Simulation summary

When a neutral H interstitial in AgSnSb in F-43m (24-atom cell, from the pure elements) is calculated with r2SCAN+D3(BJ) (remark: doubtful: it includes the strain energy of another functional's geometry), the ΔE<sub>f</sub> is 1.03 eV. When neutral V<sub>Au</sub> in AuSnSb in No. 156 (27-atom simulation cell, with respect to the elemental phases) is calculated with r2SCAN+SOC (remark: doubtful: it includes the strain energy of another functional's geometry), the ΔE<sub>f</sub> is 0.82 eV. When neutral V<sub>Nb</sub> in NbMoS<sub>2</sub>Se<sub>2</sub> in No. 2 (24-atom simulation cell, with respect to the elemental phases) is calculated with r2SCAN+rVV10, the ΔE<sub>f</sub> is 5.69 eV. When neutral V<sub>Mn</sub> in MnNi<sub>2</sub>Al<sub>4</sub> in No. 166 (28-atom simulation cell, with respect to the elemental phases) is calculated with SevenNet-l3i5 (machine-learned potential), the ΔE<sub>f</sub> is 0.41 eV. We ran DFT-PBEsol on neutral V<sub>In</sub> (site 2 of 6) in In<sub>6</sub>GaSb<sub>7</sub> in No. 1 (28-atom simulation cell, with respect to the elemental phases) and found that its ΔE<sub>f</sub> is 2.20 eV. When neutral V<sub>Y</sub> (next to 4 Pt and 12 Zn) in Y<sub>3</sub>Pt<sub>2</sub>Zn<sub>9</sub> in No. 12 (28-atom simulation cell, with respect to the elemental phases) is calculated with DFT-PBEsol (remark: doubtful: it relaxed to a cell whose proportions differ from the given one's by over 8%), the ΔE<sub>f</sub> is 3.09 eV. When neutral Sb<sub>Nb</sub> in Cr3Si-type Nb<sub>3</sub>Sb (32-atom supercell, Sb-rich conditions) is calculated with DFT-PBEsol, the ΔE<sub>f</sub> is 1.64 eV. We ran optPBE-vdW on a neutral Ti vacancy in TiWRu3Co3 in P4mm (32-atom cell, from the pure elements) (remark: doubtful: it includes the strain energy of another functional's geometry) and found that its ΔE<sub>f</sub> is 3.63 eV. When neutral H<sub>i</sub> in Y<sub>8</sub>SbAs<sub>3</sub>Te<sub>4</sub> in No. 166 (32-atom simulation cell, with respect to the elemental phases) is calculated with mBEEF (remark: doubtful: it includes the strain energy of another functional's geometry), the ΔE<sub>f</sub> is 0.12 eV. We ran DFT (r2SCAN) on neutral Pd<sub>Pt</sub> (4-fold site) in Ca<sub>2</sub>Pt<sub>3</sub>PdSi<sub>4</sub> in No. 21 (30-atom simulation cell, with respect to the elemental phases) and found that its ΔE<sub>f</sub> is 0.51 eV. We ran DFT (r2SCAN) on neutral V<sub>Sr</sub> (6-fold site) in Sr<sub>4</sub>SnO<sub>6</sub> in No. 167 (44-atom simulation cell, with respect to the elemental phases) and found that its ΔE<sub>f</sub> is 7.76 eV. We ran DFT-PBEsol on a neutral Ga vacancy (5-fold site) in La2Pt4NiGa3 in P-4m2 (30-atom cell, from the pure elements) and found that its ΔE<sub>f</sub> is 2.23 eV. We ran MACE-MPA-0 (machine-learned potential) on a neutral Ga-on-P antisite (next to 1 Ga and 3 In) in In4Ga2P3Sb3 in C2 (24-atom cell, from the pure elements) and found that its ΔE<sub>f</sub> is 0.96 eV. When a neutral Ni-on-Cu antisite (next to 6 Cu and 6 Ni) in Ni2Cu7 in P-31m (27-atom cell, Ni-rich) is calculated with DFT (r2SCAN), the ΔE<sub>f</sub> is 0.07 eV. When neutral V<sub>P</sub> in SrGeP<sub>2</sub>O<sub>8</sub> in No. 15 (48-atom simulation cell, with respect to the elemental phases) is calculated with vdW-DF (remark: doubtful: it includes the strain energy of another functional's geometry), the ΔE<sub>f</sub> is 10.80 eV. When a neutral Au-on-P antisite in Ba6PtAu2P in R3 (40-atom cell, from the pure elements) is calculated with r2SCAN+D3(BJ)-ATM, the ΔE<sub>f</sub> is 0.81 eV.